rigid-ion Morse (force field) predicts that cubic BaZrO3 [Pm-3m, cubic] (under uniaxial strain of -2% in the [001] direction) has an energy relative to the unstrained cell of 6.955 meV/atom and a uniaxial stress, positive in tension of -7.819 GPa. r2SCAN+SOC predicts that rhombohedral Fr1 Se2 Y1 [R-3m, rhombohedral] (under uniaxial strain of -1.6% in the [11-20] direction) has an energy relative to the unstrained cell of 1.537 meV/atom and a uniaxial stress, positive in tension of -0.929 GPa. PET-OMat-S (machine-learned potential) predicts that tetragonal Al1 Mn1 Os1 [P4/nmm, tetragonal] (under uniaxial strain of -1% in the [100] direction) has an energy relative to the unstrained cell of 1.151 meV/atom and a uniaxial stress, positive in tension of -2.917 GPa. PET-OMat-S (machine-learned potential) gives rhombohedral ordered AlP0.6As0.4 [R3m, rhombohedral] (under biaxial strain of +1.2% in the (0001) plane) an energy relative to the unstrained cell of 3.197 meV/atom and a mean in-plane stress, positive in tension of 1.930 GPa. HSE06 gives hexagonal Ag3 Ti1 [P6_3/mmc, hexagonal] ((0001) plane strained biaxially by +2%, remaining dimensions unchanged) (remark: doubtful) an energy relative to the unstrained cell of 9.171 meV/atom and a mean in-plane stress, positive in tension of 3.919 GPa. LDA gives trigonal S2 Se1 Zn3 [P3m1, trigonal] ((0001) plane strained biaxially by +3%, remaining dimensions unchanged) an energy relative to the unstrained cell of 18.57 meV/atom and a mean in-plane stress, positive in tension of 5.146 GPa. SCAN predicts that hexagonal Mg1 Mo1 N2 [P6_3/mmc, hexagonal] (under biaxial strain of +0.8% in the (11-20) plane) has an energy relative to the unstrained cell of 2.242 meV/atom and a mean in-plane stress, positive in tension of 4.717 GPa. SevenNet-0 (machine-learned potential) predicts that orthorhombic Al2 In1 P3 [Imm2, orthorhombic] (under biaxial strain of -1.2% in the (001) plane) has an energy relative to the unstrained cell of 2.152 meV/atom and a mean in-plane stress, positive in tension of -1.278 GPa. optPBE-vdW gives monoclinic Se2 Te1 [C2, monoclinic] (under uniaxial strain of -0.8% in the [010] direction) (remark: doubtful: it relaxed to a cell whose proportions differ from the given one's by over 8%) an energy relative to the unstrained cell of 0.137 meV/atom and a uniaxial stress, positive in tension of -0.136 GPa. r2SCAN+D4 gives CdHg3STe3 [Amm2] (+1.6% biaxial strain in the (001) plane) an energy relative to the unstrained cell of 1.756 meV/atom and a mean in-plane stress, positive in tension of 0.531 GPa. Stillinger-Weber (force field) predicts that rhombohedral ordered CdS0.4Se0.6 [R3m, rhombohedral] ((0001) plane strained biaxially by +1%, remaining dimensions unchanged) has an energy relative to the unstrained cell of 2.277 meV/atom and a mean in-plane stress, positive in tension of 1.349 GPa. PBEsol predicts that TlCdRhCl6 [P312] (+1% biaxial strain in the (10-10) plane, other dimensions held) has an energy relative to the unstrained cell of 0.787 meV/atom and a mean in-plane stress, positive in tension of 0.447 GPa. SevenNet-l3i5 (machine-learned potential) predicts that trigonal Al2 B1 P3 [P3m1, trigonal] (under biaxial strain of -1% in the (0001) plane) has an energy relative to the unstrained cell of 1.625 meV/atom and a mean in-plane stress, positive in tension of -1.530 GPa. LDA predicts that GeSi2 [I41/amd] (+2.4% biaxial strain in the (001) plane, other dimensions held) has an energy relative to the unstrained cell of 14.52 meV/atom and a mean in-plane stress, positive in tension of 4.514 GPa. AM05 predicts that Bi2O2S [P-3m1] (-1% biaxial strain in the (0001) plane) has an energy relative to the unstrained cell of 1.864 meV/atom and a mean in-plane stress, positive in tension of -1.567 GPa. vdW-DF2 predicts that tetragonal Cu1 Li1 Sc2 Se4 [I-42m, tetragonal] ([100]–[001] shear strain: +1.8%) has an energy relative to the unstrained cell of 0.410 meV/atom and a shear stress of 0.268 GPa. MACE-MPA-0 (machine-learned potential) predicts that MnFe2Co3 [P4/mmm] (+2.4% biaxial strain in the (110) plane) has an energy relative to the unstrained cell of 15.72 meV/atom and a mean in-plane stress, positive in tension of 8.471 GPa. PBEsol predicts that monoclinic Mg1 S4 W1 [P2/c, monoclinic] (under biaxial strain of -3% in the (100) plane) has an energy relative to the unstrained cell of 11.20 meV/atom and a mean in-plane stress, positive in tension of -3.006 GPa. PET-MAD-S 1.6+D3(BJ) (machine-learned potential) gives orthorhombic Cu2 O3 Si1 [Cmc2_1, orthorhombic] (under biaxial strain of +1.6% in the (100) plane) an energy relative to the unstrained cell of 4.641 meV/atom and a mean in-plane stress, positive in tension of 4.465 GPa. vdW-DF2 predicts that trigonal Bi4 S7 Sn1 [P-3m1, trigonal] (under uniaxial strain of -1.2% in the [11-20] direction) has an energy relative to the unstrained cell of 0.859 meV/atom and a uniaxial stress, positive in tension of -0.771 GPa. GFN1-xTB (tight binding) predicts that alpha-Si3N4 (under biaxial strain of +3% in the (11-20) plane) has an energy relative to the unstrained cell of 21.95 meV/atom and a mean in-plane stress, positive in tension of 9.980 GPa. r2SCAN predicts that monoclinic Ag1 Ba2 Cu3 O4 [C2/m, monoclinic] (under uniaxial strain of +2% in the [010] direction) has an energy relative to the unstrained cell of 1.626 meV/atom and a uniaxial stress, positive in tension of 1.502 GPa. r2SCAN+D3(BJ) gives trigonal S5 Se1 Sn3 [P3m1, trigonal] (under biaxial strain of +1.5% in the (0001) plane) an energy relative to the unstrained cell of 4.978 meV/atom and a mean in-plane stress, positive in tension of 2.206 GPa. r2SCAN predicts that monoclinic F6 In2 Zr1 [C2/m, monoclinic] (under uniaxial strain of -2% in the [100] direction) has an energy relative to the unstrained cell of 1.128 meV/atom and a uniaxial stress, positive in tension of -0.915 GPa. r2SCAN+D3(BJ) gives 1T-HfSe2 [P-3m1] (+0.5% uniaxial strain along [0001]) an energy relative to the unstrained cell of 0.028 meV/atom and a uniaxial stress, positive in tension of 0.177 GPa. r2SCAN gives monoclinic ordered Ge0.625Si0.375 [Cm, monoclinic] ((010) plane strained biaxially by +2%, remaining dimensions unchanged) an energy relative to the unstrained cell of 10.70 meV/atom and a mean in-plane stress, positive in tension of 3.782 GPa. MACE-MPA-0 (machine-learned potential) predicts that trigonal Al3 As4 In3 Sb2 [P3m1, trigonal] (under biaxial strain of -2% in the (11-20) plane) has an energy relative to the unstrained cell of 7.257 meV/atom and a mean in-plane stress, positive in tension of -2.067 GPa. MACE-MPA-0 (machine-learned potential) gives rhombohedral ordered AlAs0.5Sb0.5 [R3m, rhombohedral] (ε = +3% along [0001], all other strain components zero) an energy relative to the unstrained cell of 7.782 meV/atom and a uniaxial stress, positive in tension of 3.041 GPa. GFN1-xTB (tight binding) predicts that rhombohedral ordered In0.2Al0.8P0.8As0.2 [R3m, rhombohedral] (under uniaxial strain of -1% in the [1-100] direction) has an energy relative to the unstrained cell of 0.594 meV/atom and a uniaxial stress, positive in tension of -0.856 GPa. r2SCAN+D3(BJ) gives hexagonal ordered In0.5Ga0.5S0.5Se0.5 [P6_3mc, hexagonal] ([1-100]–[0001] shear strain: +1.5%) an energy relative to the unstrained cell of 0.155 meV/atom and a shear stress of 0.128 GPa. PBEsol predicts that wurtzite AlN ([0001]–[1-100] shear strain: +0.75%) has an energy relative to the unstrained cell of 0.203 meV/atom and a shear stress of 0.837 GPa. MS0 predicts that tetragonal In2 N4 Sc1 Y1 [I-4m2, tetragonal] (under biaxial strain of +3% in the (001) plane) has an energy relative to the unstrained cell of 16.46 meV/atom and a mean in-plane stress, positive in tension of 7.021 GPa.